Calculations on a zinc–chromium defect pair (Zn_Si–Cr_i) in elemental silicon-I (in its lowest form at each charge) with hybrid DFT (HSE06) yield a defect level E(0/-1) − E_v, hydrostatic strain with ΔV/V₀ = -1.5% of 0.886 eV, a defect level E(0/-1) − E_v, hydrostatic strain with ΔV/V₀ = +1.5% of 0.886 eV, a thermodynamic transition level 0/-1 above the valence band edge for -2% biaxial strain on (001), in the most stable defect orientation of 0.872 eV, a thermodynamic transition level 0/-1 above the valence band edge for +2% biaxial strain on (001), in the most stable defect orientation of 0.788 eV, a thermodynamic transition level (0/-1) relative to the valence band maximum, uniaxial stress along [110] giving -1% strain, energetically preferred orientation of 0.853 eV and a thermodynamic transition level (0/-1) relative to the valence band maximum, uniaxial stress along [110] giving +1% strain, energetically preferred orientation of 0.866 eV.

Calculations on a magnesium–tin defect pair (Mg_Hf–Sn_Hf) in monoclinic hafnium dioxide [P21/c] (in its lowest form at each charge) with hybrid DFT (HSE06) (remark: its two charges lie on unlike sites or axes; not checked against measurements) yield a defect level E(0/-2) − E_v, hydrostatic strain with ΔV/V₀ = -1.5% of 1.477 eV, a defect level E(0/-2) − E_v, hydrostatic strain with ΔV/V₀ = +1.5% of 1.419 eV, a defect level E(0/-2) − E_v, (001) biaxial strain of -2% of 1.540 eV, a defect level E(0/-2) − E_v, (001) biaxial strain of +2% of 1.410 eV, a defect level E(0/-2) − E_v, uniaxially stressed along [100] to -1% strain of 1.482 eV and a defect level E(0/-2) − E_v, uniaxially stressed along [100] to +1% strain of 1.410 eV.

Calculations on Mg on In's site next to N on O's site in bixbyite In2O3 [Ia-3] (in its lowest form at each charge) with hybrid DFT (HSE06) (remark: the pair may not be bound; the supercell may bias an open shell's anisotropy; its two charges lie on unlike sites or axes; not checked against measurements) yield a defect level E(+1/-1) − E_v, hydrostatic strain with ΔV/V₀ = -1.5% of 2.351 eV, a defect level E(+1/-1) − E_v, hydrostatic strain with ΔV/V₀ = +1.5% of 2.358 eV, a thermodynamic transition level +1/-1 above the valence band edge for -2% biaxial strain on (001), in the most stable defect orientation of 2.357 eV, a thermodynamic transition level +1/-1 above the valence band edge for +2% biaxial strain on (001), in the most stable defect orientation of 2.355 eV, a thermodynamic transition level (+1/-1) relative to the valence band maximum, uniaxial stress along [110] giving -1% strain, energetically preferred orientation of 2.374 eV and a thermodynamic transition level (+1/-1) relative to the valence band maximum, uniaxial stress along [110] giving +1% strain, energetically preferred orientation of 2.356 eV.

With hybrid DFT (HSE06), we obtain for an aluminum–hydrogen defect pair (Al_Si–H_i) in α-quartz silicon dioxide [P3221] (in its lowest form at each charge) (remark: the supercell may bias an open shell's anisotropy; not checked against measurements) a defect level E(+1/0) − E_v, hydrostatic strain with ΔV/V₀ = -1.5% of 0.196 eV, a defect level E(+1/0) − E_v, hydrostatic strain with ΔV/V₀ = +1.5% of 0.195 eV, a defect level E(+1/0) − E_v, (001) biaxial strain of -2% of 0.184 eV, a defect level E(+1/0) − E_v, (001) biaxial strain of +2% of 0.195 eV, a thermodynamic transition level (+1/0) relative to the valence band maximum, uniaxial stress along [100] giving -1% strain, energetically preferred orientation of 0.207 eV and a thermodynamic transition level (+1/0) relative to the valence band maximum, uniaxial stress along [100] giving +1% strain, energetically preferred orientation of 0.194 eV.

With hybrid DFT (HSE06), we obtain for a carbon–oxygen defect pair (C_B–O_N) in c-boron nitride (in its lowest form at each charge) (remark: not checked against measurements) a defect level E(+1/0) − E_v, hydrostatic strain with ΔV/V₀ = -1.5% of 4.185 eV, a defect level E(+1/0) − E_v, hydrostatic strain with ΔV/V₀ = +1.5% of 4.163 eV, a thermodynamic transition level +1/0 above the valence band edge for -2% biaxial strain on (001), in the most stable defect orientation of 4.080 eV, a thermodynamic transition level +1/0 above the valence band edge for +2% biaxial strain on (001), in the most stable defect orientation of 3.958 eV, a thermodynamic transition level (+1/0) relative to the valence band maximum, uniaxial stress along [110] giving -1% strain, energetically preferred orientation of 4.112 eV and a thermodynamic transition level (+1/0) relative to the valence band maximum, uniaxial stress along [110] giving +1% strain, energetically preferred orientation of 4.102 eV.

Calculations on a boron–titanium defect pair (B_Mg–Ti_Mg) in B1 magnesia (in its lowest form at each charge) with hybrid DFT (HSE06) (remark: the supercell may bias an open shell's anisotropy; not checked against measurements) yield a defect level E(+2/+1) − E_v, hydrostatic strain with ΔV/V₀ = -1.5% of 4.912 eV, a defect level E(+2/+1) − E_v, hydrostatic strain with ΔV/V₀ = +1.5% of 4.872 eV, a thermodynamic transition level +2/+1 above the valence band edge for -2% biaxial strain on (001), in the most stable defect orientation of 4.907 eV, a thermodynamic transition level +2/+1 above the valence band edge for +2% biaxial strain on (001), in the most stable defect orientation of 4.868 eV, a thermodynamic transition level (+2/+1) relative to the valence band maximum, uniaxial stress along [110] giving -1% strain, energetically preferred orientation of 4.863 eV and a thermodynamic transition level (+2/+1) relative to the valence band maximum, uniaxial stress along [110] giving +1% strain, energetically preferred orientation of 4.843 eV.

With hybrid DFT (HSE06), we obtain for a titanium–yttrium defect pair (Ti_Zr–Y_Zr) in monoclinic zirconium oxide (in its lowest form at each charge) (remark: the pair may not be bound; the supercell may bias an open shell's anisotropy; not checked against measurements) a defect level E(-1/-2) − E_v, hydrostatic strain with ΔV/V₀ = -1.5% of 4.124 eV, a defect level E(-1/-2) − E_v, hydrostatic strain with ΔV/V₀ = +1.5% of 4.022 eV, a defect level E(-1/-2) − E_v, (001) biaxial strain of -2% of 4.350 eV, a defect level E(-1/-2) − E_v, (001) biaxial strain of +2% of 3.862 eV, a defect level E(-1/-2) − E_v, uniaxially stressed along [100] to -1% strain of 4.113 eV and a defect level E(-1/-2) − E_v, uniaxially stressed along [100] to +1% strain of 4.010 eV.

With hybrid DFT (HSE06), we obtain for a zinc–zinc defect pair (Zn_Ga–Zn_Ga) in alpha-gallium(III) nitride (in its lowest form at each charge) (remark: not checked against measurements) a defect level E(0/-1) − E_v, hydrostatic strain with ΔV/V₀ = -1.5% of 0.335 eV, a defect level E(0/-1) − E_v, hydrostatic strain with ΔV/V₀ = +1.5% of 0.315 eV, a defect level E(0/-1) − E_v, (001) biaxial strain of -2% of 0.356 eV, a thermodynamic transition level (0/-1) relative to the valence band maximum, uniaxial stress along [100] giving -1% strain, energetically preferred orientation of 0.256 eV and a thermodynamic transition level (0/-1) relative to the valence band maximum, uniaxial stress along [100] giving +1% strain, energetically preferred orientation of 0.269 eV.